r2SCAN+rVV10 predicts that a vacuum-separated ZrO₂ (100) slab containing 6 cation planes and constructed from the antipolar orthorhombic structure (space group Pbca) (O exchanged for NH on both surfaces at 2 per 27 Å² each, indexed to lattice parameters 10.1, 5.3 and 5.1 Å) (remark: not checked against measurements; the bare film is only metastable; sensitive to the arrangement of H) has an ionisation potential shift relative to the clean slab (measured from the bulk valence band maximum, averaged over the two faces) of -1.47 eV.
r2SCAN+rVV10 predicts that a t-HfO₂ (112) slab in vacuum (P42/nmc, 8 cation layers) (planes indexed using lattice constants 3.6, 3.6, 5.2 Å, after adsorption of 1 HF on each face of the 36 Å² cell) (remark: not checked against measurements; the bare film is only metastable; it may have no barrier to the lower form; sensitive to the arrangement of H; only metastable) has an ionisation potential shift relative to the clean slab (measured from the bulk valence band maximum, averaged over the two faces) of 2.47 eV.